First-principles data

Task: estimate the GGA-PBEsol result for a neutral H vacancy in KCrC4H4O10 (space group C2/m) (40-atom cell).
Answer: average nearest-neighbor outward relaxation at the defect site 0.118 angstrom and largest host-atom relaxation distance 0.178 angstrom

Task: estimate the GGA-PBEsol result for a neutral In antisite on the Co site (9-fold site) in La3Co2In4 (space group P3) (27-atom cell).
Answer: average nearest-neighbor outward relaxation at the defect site 0.142 angstrom and largest host-atom relaxation distance 0.235 angstrom

Q: What does r²SCAN give for a neutral Cr vacancy (site 1 of 2) in Ba2SrCr2O8 (space group R3m) (26-atom cell)?
A: The average nearest-neighbor outward relaxation at the defect site is 0.386 angstrom and the largest host-atom relaxation distance is 0.399 angstrom.

Task: estimate the r²SCAN result for a neutral Ti vacancy (next to 2 Ag, 7 Al, 3 Cu and 4 Ti) in Ti4AgCu3Al4 (space group Amm2) (36-atom cell).
Answer: average nearest-neighbor outward relaxation at the defect site 0.010 angstrom and largest host-atom relaxation distance 0.050 angstrom

Q: What does r²SCAN give for a neutral Ga antisite on the Mn site in MnIr4Ga3 (space group I4/mmm) (32-atom cell)?
A: The average nearest-neighbor outward relaxation at the defect site is -0.033 angstrom and the largest host-atom relaxation distance is 0.050 angstrom.

Q: What does r2SCAN+D3(BJ) give for a neutral Mo vacancy (site 5 of 5) in Mo5S3Se7 (space group Cm) (45-atom cell)?
A: The average nearest-neighbor outward relaxation at the defect site is 0.010 angstrom and the largest host-atom relaxation distance is 0.139 angstrom.

Task: estimate the r²SCAN result for a neutral Sc vacancy (site 2 of 3) in LaSc3Zn4 (space group P4/mmm) (32-atom cell) (remark: doubtful: the result may have an error that comes from the set-up or the analysis).
Answer: average nearest-neighbor outward relaxation at the defect site -0.006 angstrom

Q: What does r²SCAN give for a neutral Pb vacancy (next to 1 S and 5 Se) in ordered PbS0.125Se0.75Te0.125 (space group Cmmm) (32-atom cell)?
A: The average nearest-neighbor outward relaxation at the defect site is 0.110 angstrom and the largest host-atom relaxation distance is 0.155 angstrom.

Q: What does r²SCAN give for a neutral Mg-on-Sc antisite in MgY2Sc (space group P4mm) (32-atom cell)?
A: The average nearest-neighbor outward relaxation at the defect site is -0.004 angstrom and the largest host-atom relaxation distance is 0.082 angstrom.

Q: What does r²SCAN give for a neutral Pt vacancy (site 2 of 5) in Mg3ScPt12 (space group P4/mmm) (32-atom cell)?
A: The average nearest-neighbor outward relaxation at the defect site is -0.023 angstrom and the largest host-atom relaxation distance is 0.034 angstrom.

Q: What does r²SCAN give for a neutral Te vacancy (site 2 of 7) in Hg4Zn3Te7 (space group Cm) (42-atom cell)?
A: The average nearest-neighbor outward relaxation at the defect site is 0.074 angstrom and the largest host-atom relaxation distance is 1.911 angstrom.

Q: What does r²SCAN give for a neutral Hf-on-Si antisite (site 1 of 8) in Hf2TiNbSi8 (space group Pm) (24-atom cell)?
A: The average nearest-neighbor outward relaxation at the defect site is 0.052 angstrom and the largest host-atom relaxation distance is 0.258 angstrom.

Task: estimate the r²SCAN result for a neutral N vacancy (next to 4 In and 2 Sc) in ordered Sc0.4In0.4Ga0.2N (space group Immm) (30-atom cell).
Answer: average nearest-neighbor outward relaxation at the defect site -0.004 angstrom and largest host-atom relaxation distance 0.104 angstrom

Q: What does r²SCAN give for a neutral C vacancy in KCuC2 (space group P42/mmc) (32-atom cell)?
A: The average nearest-neighbor outward relaxation at the defect site is -0.604 angstrom and the largest host-atom relaxation distance is 0.604 angstrom.

Q: What does r²SCAN give for a neutral Sn antisite on the Cu site (next to 2 Cu, 6 Pd and 4 Sn) in cabriite (Pd2CuSn) (32-atom cell)?
A: The average nearest-neighbor outward relaxation at the defect site is 0.077 angstrom and the largest host-atom relaxation distance is 0.184 angstrom.

Q: What does r²SCAN give for a neutral P vacancy in CoP2O7 (space group C2) (30-atom cell)?
A: The average nearest-neighbor outward relaxation at the defect site is 0.369 angstrom and the largest host-atom relaxation distance is 0.625 angstrom.

Q: What does r²SCAN give for a neutral Cu vacancy (4-fold site) in Mn3Cu3Se8 (space group R-3m) (28-atom cell)?
A: The average nearest-neighbor outward relaxation at the defect site is 0.009 angstrom and the largest host-atom relaxation distance is 0.091 angstrom.

Q: What does r²SCAN give for a neutral Sc antisite on the Au site in Sc5Pd2Au (space group I4/mcm) (32-atom cell)?
A: The average nearest-neighbor outward relaxation at the defect site is 0.160 angstrom and the largest host-atom relaxation distance is 0.219 angstrom.

Q: What does r²SCAN give for a neutral Ag vacancy in LaAg2Al3 (space group P6/mmm) (36-atom cell)?
A: The average nearest-neighbor outward relaxation at the defect site is -0.063 angstrom and the largest host-atom relaxation distance is 0.089 angstrom.

Task: estimate the r²SCAN result for a neutral Pt vacancy (site 1 of 2) in Cs2Pt3Te4 (space group Fmmm) (36-atom cell).
Answer: average nearest-neighbor outward relaxation at the defect site 0.065 angstrom and largest host-atom relaxation distance 0.118 angstrom

Q: What does r²SCAN give for a neutral Si vacancy (site 2 of 4) in Si4C (space group C2/m) (30-atom cell)?
A: The average nearest-neighbor outward relaxation at the defect site is 0.367 angstrom and the largest host-atom relaxation distance is 0.652 angstrom.

Task: estimate the r²SCAN result for a neutral Cu antisite on the Nb site (next to 10 Co, 2 Cu, 3 Nb and 1 Ta) in ordered Ta0.5Nb1.5Co3Cu (space group Cm) (36-atom cell).
Answer: average nearest-neighbor outward relaxation at the defect site -0.026 angstrom and largest host-atom relaxation distance 0.209 angstrom